Task: estimate the r²SCAN result for an O atom (bonded to 1 In, 2 Ga and 1 Zn; 3.07 Å from the defect) at an O vacancy holding two H (charge +2; as one H on metal and a hydroxyl; the missing O was bonded to 1 In and 2 Ga; nearest metals Ga at 1.9 Å, In at 1.9 Å, Ga at 3.1 Å, Ga at 3.2 Å and Ga at 3.6 Å) in amorphous In-Ga-Zn-O (In:Ga:Zn = 2:3:1) (remark: not checked against measurements; a learned potential made the glass; includes a lasting rearrangement of the glass; without the cell's charged background, about 0.2 eV higher per unit of positive charge; with the core hole its sign may differ).
Answer: initial-state O 1s core-level shift (CLS) from the mean O binding energy in the defect-free film -0.03 eV and ΔEB(O 1s, initial state) with respect to the same site in the defect-free cell -0.27 eV

Task: estimate the r²SCAN result for an O atom (bonded to 1 In and 3 Zn; to 2 In and 2 Zn without the defect; 2.00 Å from the defect) at an O vacancy (charge +2; the missing O was bonded to 5 Zn; nearest metals Zn at 2.0 Å, Zn at 2.1 Å, Zn at 2.1 Å, Zn at 2.5 Å and Zn at 2.5 Å) in indium zinc oxide (amorphous, 1 In per 2 Zn) (remark: not checked against measurements; a learned potential made the glass; includes a lasting rearrangement of the glass; without the cell's charged background, about 0.2 eV higher per unit of positive charge; with the core hole its sign may differ).
Answer: initial-state O 1s core-level shift (CLS) from the mean O binding energy in the defect-free film 0.31 eV and ΔEB(O 1s, initial state) with respect to the same site in the defect-free cell 0.23 eV